FeB-type HfSi (Pnma), (010) surface, 3.8 Å film by PBE (remark: doubtful) → workfunction 4.09 eV